| compound | case | theory | remark | migration barrier of the pair of substitutional Mo and a vacancy on Ir sites (along [-101]) [eV] | migration barrier of the pair of substitutional Mo and a vacancy on Ir sites (along [1-21]) [eV] |
|---|---|---|---|---|---|
| molybdenum diffusion along the coincidence-site-lattice interface between iridium (111) and titanium-terminated TiN(111) | periodic interface cell with 16:13 surface cells, 13.9° between the lattices, TiN strain 0.8% × 0.8% | DFT-PBEsol | the same calculation in r2SCAN missed its lab check; an idealized interface; metastable, as the host can rebuild around the defect | 2.97 | 2.97 |